Q: What does CCSD(T)//ωB97X-D3(BJ) give for the gas-phase dissociation AlMeCl → AlCl + CH3 (remark: not checked against measurements)?
A: The bond dissociation energy at 0 K is 1.42 eV.

Q: What does PBE0-D3(BJ)//ωB97X-D3(BJ) give for the gas-phase dissociation GeMe(OH)2 → Ge(OH)2 + CH3 (remark: not checked against measurements)?
A: The bond dissociation energy at 0 K is 1.06 eV.

Q: What does ωB97M-V//ωB97X-D3(BJ) give for the vapor-phase elimination of atomic F from NbO₂F to give NbO₂ (remark: not checked against measurements)?
A: The bond dissociation energy at 0 K is 6.16 eV.

Task: estimate the CCSD(T)//ωB97X-D3(BJ) result for the gas-phase dissociation SiEtF → SiF + C2H5 (remark: not checked against measurements).
Answer: bond dissociation energy at 0 K 3.03 eV

Task: estimate the ωB97M-V//ωB97X-D3(BJ) result for the vapor-phase elimination of atomic F from GeFBr₂ to give GeBr₂ (remark: not checked against measurements).
Answer: bond dissociation energy at 0 K 3.23 eV

Q: What does r2SCAN-D4//ωB97X-D3(BJ) give for the gas-phase dissociation SnF4(NHMe2) → SnF4 + HNMe2 (remark: not checked against measurements)?
A: The bond dissociation energy at 0 K is 1.49 eV.

Task: estimate the ωB97M-V//ωB97X-D3(BJ) result for the vapor-phase elimination of atomic Cl from ZrCl₄(PH₃) to give ZrCl₃(PH₃) (remark: not checked against measurements).
Answer: bond dissociation energy at 0 K 4.66 eV

Q: What does r2SCAN-D4//ωB97X-D3(BJ) give for the vapor-phase elimination of atomic F from CHF₃ to give CHF₂ (remark: not checked against measurements)?
A: The bond dissociation energy at 0 K is 5.28 eV.

Q: What does r2SCAN-D4//ωB97X-D3(BJ) give for the gas-phase dissociation Au(CO) → Au + CO (remark: not checked against measurements)?
A: The bond dissociation energy at 0 K is 1.09 eV.

Q: What does ωB97M-V//ωB97X-D3(BJ) give for the gas-phase dissociation SiF3(NMe2) → SiF3 + NMe2 (remark: not checked against measurements)?
A: The bond dissociation energy at 0 K is 4.58 eV.

Q: What does r2SCAN-D4//ωB97X-D3(BJ) give for the gas-phase dissociation SiMe(OMe)3 → Si(OMe)3 + CH3 (remark: not checked against measurements)?
A: The bond dissociation energy at 0 K is 3.80 eV.

Task: estimate the r2SCAN-D4//ωB97X-D3(BJ) result for the gas-phase dissociation SiO(OH)2 → Si(OH)2 + O (remark: not checked against measurements).
Answer: bond dissociation energy at 0 K 5.88 eV

Q: What does PBE0-D3(BJ)//ωB97X-D3(BJ) give for the vapor-phase elimination of atomic F from GeF₂(NH₂) to give GeF(NH₂) (remark: not checked against measurements)?
A: The bond dissociation energy at 0 K is 3.13 eV.

Q: What does r2SCAN-D4//ωB97X-D3(BJ) give for the gas-phase dissociation MoCp2 → MoCp + Cp (remark: not checked against measurements)?
A: The bond dissociation energy at 0 K is 5.13 eV.

Task: estimate the B2GP-PLYP-D3(BJ)//ωB97X-D3(BJ) result for the gas-phase dissociation Ru(allyl)(CO)3 → Ru(CO)3 + allyl (remark: not checked against measurements).
Answer: bond dissociation energy at 0 K 2.66 eV

Task: estimate the B2GP-PLYP-D3(BJ)//ωB97X-D3(BJ) result for the gas-phase dissociation GaI2 → GaI + I (remark: not checked against measurements).
Answer: bond dissociation energy at 0 K 1.10 eV

Task: estimate the PBE0-D3(BJ)//ωB97X-D3(BJ) result for the gas-phase dissociation MoMe(CO) → Mo(CO) + CH3 (remark: not checked against measurements).
Answer: bond dissociation energy at 0 K 2.54 eV

Task: estimate the B2GP-PLYP-D3(BJ)//ωB97X-D3(BJ) result for the gas-phase dissociation AlMeI2 → AlMeI + I (remark: not checked against measurements).
Answer: bond dissociation energy at 0 K 3.53 eV

Task: estimate the CCSD(T)//ωB97X-D3(BJ) result for the gas-phase atomization of ReCl to Re + Cl (remark: not checked against measurements; includes a large, rough spin-orbit shift; a ground state's spin is unsure).
Answer: bond dissociation energy at 0 K 3.18 eV

Task: estimate the r2SCAN-D4//ωB97X-D3(BJ) result for the gas-phase dissociation MoO(OMe)2 → MoO(OMe) + OCH3 (remark: not checked against measurements; a ground state's spin is unsure).
Answer: bond dissociation energy at 0 K 3.61 eV

Q: What does r2SCAN-D4//ωB97X-D3(BJ) give for the gas-phase fragmentation of CH₂ClCH₂Cl into two identical CH₂Cl units (parent molecule: 1,2-dichloroethane) (remark: not checked against measurements)?
A: The bond dissociation energy at 0 K is 3.29 eV.

Q: What does PBE0-D3(BJ)//ωB97X-D3(BJ) give for the vapor-phase elimination of atomic Cl from Si(CF₃)Cl₃ to give Si(CF₃)Cl₂ (remark: not checked against measurements)?
A: The bond dissociation energy at 0 K is 4.62 eV.

Q: What does CCSD(T)//ωB97X-D3(BJ) give for the gas-phase dissociation ZrEtCl2 → ZrCl2 + C2H5 (remark: not checked against measurements)?
A: The bond dissociation energy at 0 K is 3.03 eV.

Q: What does PBE0-D3(BJ)//ωB97X-D3(BJ) give for the unimolecular gas-phase decomposition of InCl(NH₃) to InCl + NH₃ (remark: not checked against measurements)?
A: The bond dissociation energy at 0 K is 0.46 eV.